First-principles data

Compound, Space group, Case, Theory, Remark, Result
amorphous Ga-Zn-O with Ga:Zn = 1:1, -, "O atom (bonded to 1 Ga and 2 Zn; to 1 Ga and 3 Zn without the defect; 3.24 Å from the defect) at an O vacancy (charge +2; the missing O was bonded to 2 Ga and 1 Zn; nearest metals Zn at 2.5 Å, Ga at 2.9 Å, Ga at 2.9 Å, Zn at 2.9 Å and Ga at 3.1 Å)", HSE06 on r²SCAN geometries, such values missed their lab check; a learned potential made the glass; includes a lasting rearrangement of the glass, nuclear quadrupole coupling constant C_Q of ¹⁷O 4.69 MHz
carbon interstitial near the heterointerface of an amorphous Al2O3 film on amorphous InGaZn4O7, -, "0.1 Å into the amorphous Al2O3 from interface 2, bonded to 2 O + 1 Zn at charge +3, bonded to 1 Ga + 1 O + 1 Zn at charge 0", HSE, one site in one model; one charge is only metastable; includes a wider rearrangement of the stack; the defect moves or rebonds away from this site; this method missed its lab check; includes rebonding, ΔQ (+2/0) 25.8 amu^½ Å
interstitial H in amorphous In-Al-Zn oxide (In:Al:Zn = 3:1:2), -, 154-atom sample no. 2, HSE06 + transition-state theory with r²SCAN prefactors, "a learned potential made the glass; the activation energy is too high, to judge by measurements on In-Ga-Zn oxides", "activation energy Ea for diffusion of the defect with charge +1 between 100 and 400 °C 1.32 eV; common logarithm of the pre-exponential diffusion constant D₀ in cm² s⁻¹, charge state +1, 100 to 400 °C -1.1"
borosilicate glass (BSG) with 4 B atoms per 15 Si atoms (Si30B8O72 cell), -, "reaction B-O + HCl → B-Cl + H-O of one molecule with one B-O bond, at one 1.36 Å bond picked for a low transition state, with the attacked B bonded to 3 O, and the leaving O to 1 B and 1 Si at an angle of 138° to the bond, with the molecule beside it, before it reacts", r²SCAN+rVV10, the glass is a bond-switching model, separation between the B under attack and the departing O 1.37 angstrom; B···Cl separation of the attacked centre and the guest molecule's Cl 3.38 angstrom; distance of the transferred hydrogen atom from the molecule's chlorine atom 1.29 angstrom; O···H distance (leaving atom to transferred atom) 2.18 angstrom
gaseous Sc(vinyl)Cl2, -, name: dichloro(vinyl)scandium, binary-encounter-Bethe (BEB) theory on G0W0 levels//ωB97X-D3(BJ), not checked against measurements, total cross section for ionization by electron impact at 12 eV 0.359 Å²; total cross section for ionization by electron impact at 15 eV 2.73 Å²; total cross section for ionization by electron impact at 20 eV 6.45 Å²; total cross section for ionization by electron impact at 30 eV 11.3 Å²; total cross section for ionization by electron impact at 50 eV 15.0 Å²; total cross section for ionization by electron impact at 70 eV 15.6 Å²
wurtzite AlN, P63mc, "S on N's site next to Zn on Al's site, charge +1, spin 1/2, about Cs symmetry, nucleus: Zn with 3 N at 1.91 to 2.14 Å and 1 S at 2.23 Å, part of the defect, 2.14 Å from the atom with the most spin", DD-PBE0 on HSE06 geometries, -, integrated spin magnetization in the atom's Voronoi volume 0.050 electrons
the reaction Ru(Me-amd)2(CO)2* → Ru(Me-amd)2(CO)* + CO* on Ru(10-15) precovered with 10.6 B per nm², -, "1.69 nm² cell, Me-amd: N,N'-dimethylacetamidinate", RPBE//rev-vdW-DF2, "the surface itself rearranges; a bond is so stretched that an adsorbate may be little more than its pieces; the barrier may be far too high, as the path may not begin at the reactant's lowest pose; the saddle has no imaginary mode on a rigid slab; the search may have missed a lower arrangement of the layer", "ETS − EIS, with the adsorbed reactant as initial state 0.52 eV"
intermetallic Ni3Al, Pm-3m, "random substitution of nickel by aluminum, 12.0 per 100 lattice sites, or 16% of the Ni sites, begun with parallel moments, atoms at rest, averaged over directions, two spin channels in parallel", PBEsol + Kubo-Greenwood, "spin-orbit coupling, which is left out, would probably raise it; any ferromagnetism of this host is weak, and may not be real", electrical resistivity in the T → 0 limit 143 μΩ-cm; concentration-normalised residual resistivity of the defects 12 μΩ cm per % of sites
(110) surface of CuBr, -, "reaction Cu* + Br* + HCl(g) → Cu vacancy + CuCl(g) + HBr(g) at a top Cu atom (originally bonded to 3 Br), 1.78 nm² cell", HSE06-D3(BJ)//r²SCAN+rVV10, "r2SCAN+rVV10 missed its lab check on which materials etch; the whole slab distorted, so it may not be the real surface", overall reaction energy per atom removed 3.41 eV
titanium interstitial in amorphous HfO2, -, "charge 0, mean over cells' lowest sites", DD-PBE0 on r²SCAN geometries, not checked against measurements; a learned potential made the glass; an electronic state is unsure; the glass settled further in some cells, formation energy with μ_Ti set to the energy of an isolated Ti atom -3.58 eV
symmetrically dimerized bare diamond(100)(2×1) surface, -, "O atom (bonded to C, and to C of the surface; accepting an H bond from O) of intact adsorbed acetylacetone (enol), coverage 0.99 per nm²", PBEsol ΔSCF on r²SCAN+rVV10 geometries, "at best metastable, as a reacted form is lower", "O 1s BE (vs. E_vac of the adsorbate-free surface, one-point calibration to experiment) 538.10 eV"
reaction Ti(N(CH3)2)4* + H* → Ti(N(CH3)2)3* + HN(CH3)2* on Si/Ti-terminated C54-TiSi2(131) (axes a < b < c), -, -, r²SCAN+rVV10//rev-vdW-DF2, this method puts whole depositions too far uphill, "surface reaction energy ΔE, each adsorbate in its own cell -1.89 eV"
reaction Mo((CH3)3CN)2Cl2* → Mo(CH3C(CH2)(CH3)N)((CH3)3CN)Cl2* + H* on Mo(110) precovered with 11.4 H per nm², -, 1.75 nm² cell, optB88-vdW//rev-vdW-DF2, the same calculation in rev-vdW-DF2 missed its lab check on clean surfaces' barriers, "ETS − EIS, with the adsorbed reactant as initial state 0.85 eV; TS energy vs. gas-phase reactant -3.40 eV; TS energy shift, covered minus clean surface, gas-referenced 1.33 eV"
"GaN:Be,Zr (4.17 and 4.17 cat%, respectively), layered hexagonal structure with the layers fixed flat", -, "stress-free, one quasi-random Ga44Be2Zr2N48 cell", r²SCAN+rVV10, not checked against measurements, lattice parameter a 3.299 angstrom; lattice parameter c 4.732 angstrom
amorphous In-Ga-O with In:Ga = 1:1, -, "In atom (bonded to 5 O; 3.54 Å from the defect) at an O vacancy holding one H (charge -1; as H on metal; the missing O was bonded to 1 In and 2 Ga; nearest metals Ga at 1.7 Å, In at 2.0 Å, Ga at 3.0 Å, Ga at 3.5 Å and Ga at 3.5 Å)", r²SCAN, "such values missed their lab check, which had only other elements; a learned potential made the glass; it may ionize in a larger cell; metals trap two of the electrons, and in HSE06 such forms are almost never as stable as charge +1; includes a lasting rearrangement of the glass", indium-115 quadrupolar coupling C_Q -206 MHz; EFG tensor asymmetry 0.65
CdI2-type HfS2, -, Pd interstitial (Pd_i), r²SCAN+rVV10, the spin is unsure; a lower state may be missing, "unpaired electron number in the q = +1 state 1; unpaired electron number in the q = 0 state 0.0; m_loc(Pd), q = +1, PAW-sphere projection 0.52 μB"
an O vacancy near the interface of SiO2 on relaxed Si0.75Ge0.25(001), -, "3.1 Å into the amorphous SiO2 from interface 1, at a site bonded to 2 Si", TASK, one site in one model; not converged with the cell's size; the same calculation in HSE06 missed its lab check, "disproportionation energy U_eff for 2 D^q → D^(q+1) + D^(q−1), q = +1 -1.79 eV"
"bare tetragonal SrTiO3(001), SrO-ended", -, "ordered monolayer of the amine C8H19N (R-NH2 → RNH2*, R = octyl), 4.95 molecules per nm², 3 per cell", rev-vdW-DF2, this kind of calculation missed its lab check; such tilts were far too large, average tilt of the tails away from the perpendicular to the surface 32.3 °
a-InGaZnO4 cooled at a rate of 3 × 10¹² K/s, -, "O atom (bonded to 1 In, 1 Ga and 1 Zn; 3.48 Å from the defect) at an O vacancy with one H 3.6 Å away (charge -1; as H on metal; the missing O was bonded to 2 In and 1 Zn; the metals nearest to the vacant site are Zn at 1.4 Å, Ga at 1.5 Å, In at 2.4 Å, Zn at 2.9 Å and Zn at 3.5 Å)", r²SCAN, "such values missed their lab check; a learned potential made the glass; metals trap two of the electrons, and in HSE06 such forms are almost never as stable as charge +1", nuclear quadrupole coupling constant C_Q of ¹⁷O 5.18 MHz; EFG tensor asymmetry 0.28
bare TiN(100), -, "reaction WF6 → WF5* + F* (dissociative adsorption), 1.16 nm² cell", rev-vdW-DF2//r²SCAN+rVV10, r2SCAN+rVV10 missed its lab check on barriers; its electronic state is in doubt; the path was followed in a higher electronic state, Ea from the adsorbed state 0.58 eV; transition-state energy relative to the separated reactants -2.36 eV; barrier for the reverse reaction 1.72 eV
initially clean α-Al2O3(1-102) surface after adsorption of 12.3 HF molecules per nm², -, 1.22 nm² cell, r²SCAN+rVV10, "a rebuilt layer, which a real surface needn't reach", broken back-bond count per simulation cell 20
non-crystalline In–Ga–Zn oxide with [In]:[Ga]:[Zn] = 2:1:2, -, "O atom (bonded to 1 In, 1 Ga and 1 Zn; 3.30 Å from the defect) at interstitial H (charge -1; as a hydroxyl; nearest metals Zn at 2.3 Å, Zn at 2.4 Å, In at 2.4 Å, Zn at 2.5 Å and Ga at 3.3 Å)", HSE06 on r²SCAN geometries, "such values missed their lab check; a learned potential made the glass; it may ionize in a larger cell; metals trap two of the electrons, and in HSE06 such forms are almost never as stable as charge +1", nuclear quadrupole coupling constant C_Q of ¹⁷O 4.57 MHz
"H/Si(001)-(2×1), H-covered everywhere but the reaction site", -, "reaction SiH2I2(g) → SiH2I* + I* (dissociative adsorption) at neighbouring atoms of two dimers in one row (bare Si and bare Si), 2.36 nm² cell", transition-state theory on HSE06-D3(BJ)//r²SCAN+rVV10, r2SCAN+rVV10 missed its lab check on barriers; a barrierless path may exist, "log10(rate/s⁻¹) per free site from the gas at 1 Torr, 1000 °C 3.8"
t-phase ZrO2 (space group P42/nmc), -, "clamped to the polar phase's (011) plane at -1% biaxial strain, in its own lowest orientation", GGA-PBEsol, the same calculation in r2SCAN+rVV10 missed its lab check, energy relative to the polar orthorhombic Pca2_1 film 22.5 meV per formula unit
polar orthorhombic HfO2(111) thin film (space group Pca2_1) with silver (111) top and bottom electrodes shorted together, -, "6 cation planes thick, fcc Ag strained to fit the film, abrupt single-domain model, polarization counted from cubic fluorite", r²SCAN+rVV10, not checked against measurements; the electrode is strained by up to 7.0%; an electrode reconstructed, "polarization along the film normal for the mid-film structure at zero electric field, with respect to cubic fluorite 26.3 μC/cm²; dielectric displacement at the film centre 24.5 μC/cm²; mid-film strain along the film normal, referenced to bulk with identical in-plane lattice constants 0.1 %"
individual Si atom on an uncovered GaAs(110) substrate, -, -, transition-state theory on rev-vdW-DF2 with r²SCAN+rVV10's prefactor, "the same calculation in r2SCAN+rVV10 missed its lab check on barriers; the adatom is metastable, as it's lower once it enters or rearranges the surface", "rate constant k_hop(25 °C) per path, easiest direction 36000 s⁻¹; rate constant k_hop(100 °C) per path, easiest direction 1.5e+06 s⁻¹; rate constant k_hop(250 °C) per path, easiest direction 1.1e+08 s⁻¹; rate constant k_hop(400 °C) per path, easiest direction 1.1e+09 s⁻¹"
gas-phase ion-pair formation e⁻ + CoCp(C2Me2)(CO) → CoCp(CO)⁻ + MeC≡CMe⁺ + e⁻, -, C2Me2: 2-butyne, PBE0-D3(BJ)//ωB97X-D3(BJ), not checked against measurements; the double hybrid and the other functionals disagree, thermodynamic threshold (T = 0 K) 9.10 eV
Pt in place of one Ta atom 0.8 Å below the Si-terminated TaSi2(10-12) surface, -, -, rev-vdW-DF2, -, nearest Pt–Ta separation 3.02 angstrom
interstitial O near the Al2O3/As-terminated In0.5Ga0.5As(001) interface, -, "0.2 Å into the In0.5Ga0.5As from interface 1, the upper As-terminated (001) face of In0.5Ga0.5As against Al2O3, bonded to 1 Al + 1 As at charge +2, bonded to 1 Al + 1 As at charge 0", HSE, one site in one model, "net spin magnetic moment in charge state +1 1 μB; distance from the O atom to its nearest bonded neighbor, Al, in the +1 charge state 1.728 angstrom; IAO charge of the O atom, charge state +1 -0.84 e; largest local magnetic moment by Hirshfeld analysis, on As, charge state +1 0.56 μB"
"breaking of the Ti-O bond in a cluster model of TiO2, Ti(OH)3-OTi(OH)3, on reaction with HF2⁻ in the aqueous phase", -, "2 further explicit waters, etchant at 1 mol/L, a path on which the metal first binds the new group", LC-ωPBE-D3(BJ)/SMD//B3LYP-D4, "this method missed its lab check; includes the metal's uptake of water; the metal may hold too few waters; forms with a further bridge, which can be much lower, were left out", "ΔG of the reactant complex vs. separated reactants (25 °C) 6.2 kJ mol⁻¹; G(TS1) − G(separated reactants) for Ti–F bond formation with H transfer at 25 °C 19.0 kJ mol⁻¹; free-energy difference at 25 °C (first intermediate, with the bond intact and a non-water entering group attached to the metal, minus separated reactants) -25.0 kJ mol⁻¹; ΔG‡(TS2) with respect to the separated reactants for Ti–F bond formation at 25 °C 0.0 kJ mol⁻¹; ΔG of the second intermediate vs. separated reactants (bond intact, new ligand other than H2O on the metal, 25 °C) -41.2 kJ mol⁻¹; relative Gibbs energy of TS3 (Ti-O scission, 25 °C, separated reactants = 0) 1.8 kJ mol⁻¹"
(100) surface of HfF4, -, "ligand transfer F* + AlCl2(CH3) → Cl* + AlFCl(CH3), which hands Cl to a top Hf atom (originally bonded to 6 F), 1.52 nm² cell", transition-state theory on r²SCAN+rVV10, this method missed its lab check on barriers; the products lie above the transition state, "lg k from the beginning of the path, k in s⁻¹, at 150 °C 11.1; lg k from the beginning of the path, k in s⁻¹, at 250 °C 11.2; lg k from the beginning of the path, k in s⁻¹, at 350 °C 11.4"
"breaking of the Mo-O bond in a cluster model of MoO3, MoO2(OH)-OMoO2OH, on reaction with OH⁻ in the aqueous phase", -, "2 further explicit waters, etchant at 1 mol/L, hydrolysis", B3LYP-D4/C-PCM, "this method missed its lab check; the metal has fewer neighbors than in many solids, so may react far more easily than its film; the metal may hold too few waters; ωB97M-V's barriers on metals are below measured ones; forms with a further bridge, which can be much lower, were left out", "Gibbs free energy rise ΔG (25 °C, between the two barrier-defining points of ωB97M-V) 45.7 kJ mol⁻¹"